When a (001)-oriented Ba2CaTi3O9 surface in P4/mmm is calculated with band alignment (HSE06, as a correction to r²SCAN+rVV10) (remark: from the mean of two faces 3.3 eV apart; about 0.5 eV more on a face of like energy; the crystal distorts in a learned potential), the HSE06 limiting driving force for water splitting at pH 7 on the most stable surface is -0.07 eV.